First-principles data

Calculations on carbon dioxide-I (2 GPa) with r2SCAN+D3(BJ) yield a softest optical mode frequency at q = 0 (negative if unstable) of 96.76 cm⁻¹.
Calculations on RbK2OCl in No. 127 with DFT-PBEsol yield a softest optical mode frequency at q = 0 (negative if unstable) of 33.97 cm⁻¹.
Calculations on calcium indate in No. 63 with DFT-PBEsol yield a softest optical mode frequency at q = 0 (negative if unstable) of 51.66 cm⁻¹, an average high-frequency dielectric constant of 4.764, a lattice thermal conductivity (κxx + κyy + κzz)/3 at 300 K of 5.502 W/mK, an orientation-averaged phonon thermal conductivity at 300 K for isotopically pure material of 5.516 W/mK and a long-wavelength index of refraction (isotropic average) of 2.183.
Calculations on the hafnium vanadium nitride HfV2N in No. 129 (fixed TiV2N cell) with SevenNet-l3i5 (machine-learned potential) yield a softest optical mode frequency at q = 0 (negative if unstable) of 90.50 cm⁻¹.
Calculations on In4N3As in No. 156 with DFT-r2SCAN yield a softest optical mode frequency at q = 0 (negative if unstable) of 36.24 cm⁻¹.
Calculations on TiTaCu intermetallic in No. 129 (9 GPa) with DFT-r2SCAN yield a softest optical mode frequency at q = 0 (negative if unstable) of 106.8 cm⁻¹.
With DFT-PBEsol, we obtain for KO2Cl in No. 63 a softest optical mode frequency at q = 0 (negative if unstable) of -45.07 cm⁻¹, an average high-frequency dielectric constant of 2.638 and a long-wavelength index of refraction (isotropic average) of 1.624.
With PET-MAD-S 1.6 (machine-learned potential), we obtain for Hg4SSeTe2 in No. 111 a softest optical mode frequency at q = 0 (negative if unstable) of 22.24 cm⁻¹.
With DFT-PBEsol, we obtain for ScPt5Al2 intermetallic in No. 139 a softest optical mode frequency at q = 0 (negative if unstable) of 77.57 cm⁻¹.
Calculations on In4S2Te3Se in No. 1 (+1% biaxial strain parallel to (010)) with DFT-PBEsol yield a softest optical mode frequency at q = 0 (negative if unstable) of 30.63 cm⁻¹.
Calculations on NiSn in P63/mmc (-1.5% uniaxial strain along [0001]) with HSEsol yield a softest optical mode frequency at q = 0 (negative if unstable) of 142.9 cm⁻¹.
With DFT-PBEsol, we obtain for the calcium gold aluminum sulfide CaAu2AlS4 in No. 121 a softest optical mode frequency at q = 0 (negative if unstable) of -47.06 cm⁻¹.
Calculations on the indium gallium aluminum phosphide InGaAl2P4 in No. 8 (-3% biaxial strain parallel to (001)) with DFT-r2SCAN yield a softest optical mode frequency at q = 0 (negative if unstable) of 63.71 cm⁻¹, an average high-frequency dielectric constant of 8.309 and a long-wavelength index of refraction (isotropic average) of 2.883.
Calculations on Cr3Si-type Nb3Rh (+0.75% biaxial strain parallel to (001)) with DFT-PBEsol yield a softest optical mode frequency at q = 0 (negative if unstable) of 104.2 cm⁻¹.
Calculations on HfAg2In in F-43m with DFT-PBEsol yield a softest optical mode frequency at q = 0 (negative if unstable) of 99.89 cm⁻¹, a λe-ph of 0.549 and an electronic mean free path ℓ at 300 K of 4.317 nm.
Calculations on TaAu intermetallic in No. 129 with DFT-PBEsol yield a softest optical mode frequency at q = 0 (negative if unstable) of 50.97 cm⁻¹.
With DFT-r2SCAN, we obtain for the calcium bismuth oxide CaBiO3 in No. 146 (10 GPa) a softest optical mode frequency at q = 0 (negative if unstable) of 114.3 cm⁻¹, an average high-frequency dielectric constant of 4.741 and a long-wavelength index of refraction (isotropic average) of 2.177.
Calculations on MnCo in Cmmm with DFT-PBEsol (remark: not the ground state; doubtful) yield a softest optical mode frequency at q = 0 (negative if unstable) of 177.6 cm⁻¹.
With DFT-r2SCAN, we obtain for HgZn4SeTe4 in No. 8 (+1.5% biaxial strain parallel to (001)) a softest optical mode frequency at q = 0 (negative if unstable) of 27.97 cm⁻¹.
Calculations on Ga4As3Bi in No. 215 with MACE-MPA-0 (machine-learned potential) yield a softest optical mode frequency at q = 0 (negative if unstable) of 61.77 cm⁻¹.
With DFT-PBEsol, we obtain for the cesium indium iodide CsInI2 in No. 166 a softest optical mode frequency at q = 0 (negative if unstable) of 40.20 cm⁻¹, an average high-frequency dielectric constant of 4.313, a long-wavelength index of refraction (isotropic average) of 2.077 and a signed birefringence (nε − nω) of -0.134.
With PBEsol+D3(BJ), we obtain for cubic perovskite CsMgCl3 in Pm-3m a softest optical mode frequency at q = 0 (negative if unstable) of 85.58 cm⁻¹.
Calculations on MoSi2-type Au2Al (+1% (001) biaxial strain, out-of-plane dimension fixed) with HSE12 yield a softest optical mode frequency at q = 0 (negative if unstable) of 83.86 cm⁻¹.
Calculations on Ni4Mg3In5 intermetallic in No. 215 (fixed Pt4Mg3In5 cell) with DFT-r2SCAN yield a softest optical mode frequency at q = 0 (negative if unstable) of 67.98 cm⁻¹.